First-principles data

r²SCAN+rVV10 run on La2GeSb [Cmcm] finished: formation energy = -1.2 eV/atom
r2SCAN run on Sr2Ca3Au2 [C2/m] finished: formation energy = -0.5 eV/atom
r2SCAN run on ZrRh5As [P4/mmm] finished: formation energy = -0.6 eV/atom
r2SCAN run on MgPd6As [P4/mmm] finished: formation energy = -0.3 eV/atom
r²SCAN+rVV10 run on C11H11N3O3 [P21] finished: formation energy = -0.1 eV/atom
r2SCAN run on CaAu2Si2 [P4/nmm] finished: formation energy = -0.5 eV/atom
r²SCAN+rVV10 run on CuNpCl5 [C2/c] finished: formation energy = -1.7 eV/atom
r²SCAN+U run on Cu3Ni2RhO6 [C2/m] finished: formation energy = -0.9 eV/atom
r²SCAN+rVV10 run on Na6BaBr8 [Fm-3m] finished: formation energy = -1.9 eV/atom
r2SCAN run on Ca2Mg12Al7 [P-3] finished: formation energy = 0.0 eV/atom
r2SCAN run on SrPtIn4 [Pmma] finished: formation energy = -0.6 eV/atom
r2SCAN run on Sc3PtCu2In3 [P-62m] finished: formation energy = -0.6 eV/atom
r²SCAN+rVV10 run on C3F4 [Pbcn] finished: formation energy = -0.8 eV/atom
r2SCAN run on Y3Zn2Al [P4/mmm] finished: formation energy = -0.4 eV/atom
r²SCAN+U run on La4Ni3FeO12 [P-1] finished: formation energy = -2.6 eV/atom
r²SCAN+rVV10 run on La6BiSb5 [C2/m] finished: formation energy = -1.5 eV/atom
r2SCAN run on NaAmS2 [R-3m] finished: formation energy = -1.8 eV/atom
r2SCAN run on Cm(BF4)3 [P63/m] finished: formation energy = -3.4 eV/atom
r2SCAN run on CrCo3Ni4 [I4/mmm] finished: formation energy = 0.1 eV/atom
r2SCAN run on Na3Cu3As2 [R-3m] finished: formation energy = -0.4 eV/atom
r²SCAN+rVV10 run on C4H4O4 [P21/c] finished: formation energy = -0.7 eV/atom
r2SCAN run on NaSb5O8 [P-1] finished: formation energy = -1.5 eV/atom
r2SCAN run on Nb5RuPt4 [P4/mmm] finished: formation energy = -0.6 eV/atom
r2SCAN run on Nb3Mo2Ir [Cmmm] finished: formation energy = -0.3 eV/atom